Al7BN8 (space group Cm), interstitial Li, an ordered alloy / DFT (r2SCAN) (remark: this charge state isn't settled) / distance from the Li atom to its nearest neighbour, N (charge -1) 1.81 Å